ZnSnI<sub>4</sub>Br<sub>2</sub>, two-dimensional structure
functional: DFT-PBEsol
electron affinity: 5.13 eV

platinum [Cmcm]
functional: DFT-PBEsol
average DOS within approximately ±0.4 eV of the Fermi level: 1.567 states/eV per atom
Drude ħω_p (rms average over x, y and z): 8.322 eV
(ρλ)_avg over directions: 3.885 10⁻¹⁶ Ω m²
lab value: Pt (Fm-3m): plasma energy = 5.1 eV

Li<sub>2</sub>MnCoP<sub>2</sub> [P-4m2]
functional: optB88-vdW
average DOS within approximately ±0.4 eV of the Fermi level: 0.543 states/eV per atom

C15 HfZn<sub>2</sub>
functional: DFT-r2SCAN
average DOS within approximately ±0.4 eV of the Fermi level: 0.873 states/eV per atom

La2O3 [P6/mmm], neutral O vacancy, under +2% of biaxial strain in the (0001) plane, 30-atom cell
functional: DFT-PBEsol
average displacement of first-nearest-neighbor atoms away from the defect site: 0.115 Å
largest displacement of a host atom: 0.120 Å

Ga<sub>2</sub>S<sub>2</sub>Te(100) [I4<sub>1</sub>md], 14.5 Å thin film
functional: PBE+D3(BJ)
IP: 5.21 eV

Ga<sub>5</sub>NP<sub>3</sub>As(100) [Imm2], 7.5 Å thin film
functional: r2SCAN0
calculated band gap E<sub>g</sub>: 2.15 eV

CuPt-ordered Ga2AsSb [R3m], (11-20) surface, 6.2 Å film
functional: DFT-PBE
electron affinity: 4.58 eV

dicalcium lead tetraoxide(010) [Pbam], 9.9 Å thin film
functional: DFT-PBE
average nearest-neighbour interatomic distance: 2.224 Å
distance between the top and bottom atomic planes of the slab: 8.709 Å
min. internuclear distance: 2.142 Å

In2GaAlAs4 [Cm]
functional: DFT-PBEsol
min. internuclear distance: 2.445 Å

TaSTe [F-43m]
functional: PET-OMAD-S (machine-learned potential)
atomic volume: 23.5 Å³/atom

CdMnTi<sub>2</sub>O<sub>6</sub> [Pc], gallium on the cadmium site (GaCd), substitution level 1/4
functional: DFT-PBEsol
remark: not the ground state; doubtful: the moment doesn't fit the electron count, so bands are partly filled on this k-mesh
total spin moment per cell: 19.92 Bohr magnetons
maximum local spin moment: 3.986 Bohr magnetons

wurtzite cadmium(II) telluride(10-10) [P6<sub>3</sub>mc], 8.1 Å thin film
functional: DFT-PBE
IP: 5.34 eV
lab value: CdTe (F-43m): ionisation energy = 5.9 eV (photoemission threshold)

Cr<sub>2</sub>Si<sub>2</sub>TeS<sub>5</sub>, two-dimensional structure
functional: DFT-PBE
remark: not the ground state
net magnetic moment μ: 0.60 μ_B/atom

Au<sub>3</sub>AlGa<sub>2</sub>Te<sub>6</sub> [Cm]
functional: DFT-PBEsol
mean nearest-neighbour (NN) distance of gallium for a coordination number of 4: 2.738 Å
mean nearest-neighbour (NN) distance of aluminum for a coordination number of 4: 2.699 Å

TiGaSb [Fdd2]
functional: DFT-PBEsol
formation enthalpy: -0.41 eV/atom

NaSnBi2 [P4/mmm]
functional: DFT-r2SCAN
calculated band gap E<sub>g</sub>: 0.00 eV

SiGe<sub>3</sub> [P-4m2]
functional: DFT-PBEsol
G<sub>H</sub>: 52.39 GPa
Young's modulus (Voigt–Reuss–Hill average): 127.6 GPa
ΔE<sub>mix</sub> vs. Fd-3m Si and Fd-3m Ge: 14.98 meV per atom
isotropic Poisson ratio (VRH): 0.218
isotropic aggregate V<sub>P</sub>: 5.618 km/s
S-wave velocity of the polycrystalline material: 3.374 km/s

copper [Fm-3m], palladium at a substitutional site (PdCu), substitution level 1/27
functional: DFT-PBEsol
remark: doubtful: it includes the strain energy of another functional's geometry
ΔE<sub>sub</sub>: -0.44 eV

Cd<sub>2</sub>Zn<sub>4</sub>S<sub>3</sub>Te<sub>2</sub>Se [Cm]
functional: Stillinger-Weber (force field)
S-wave velocity of the polycrystalline material: 2.491 km/s
Debye temperature from elastic constants: 284.9 K

Sb<sub>4</sub>Se<sub>3</sub>Te<sub>3</sub> [C2/m], two-dimensional structure, 1 ML
functional: PBE+D3
hole effective mass (harmonic mean over directions): 0.778 mₑ

lanthanum orthotantalate(010) [Cmc2<sub>1</sub>], 7.3 Å thin film
functional: DFT-PBEsol
average nearest-neighbour interatomic distance: 2.018 Å
distance between the top and bottom atomic planes of the slab: 5.650 Å
min. internuclear distance: 1.872 Å

PdTa<sub>2</sub>S<sub>3</sub>Se<sub>3</sub> [Cm], two-dimensional structure, 2-layer slab
functional: DFT-r2SCAN
average DOS within approximately ±0.2 eV of the Fermi level: 0.132 states/eV per atom

InGaBi<sub>2</sub>(001) [P-4m2], 9.6 Å thin film
functional: PET-OMat-S (machine-learned potential)
surface energy: 0.17 J/m2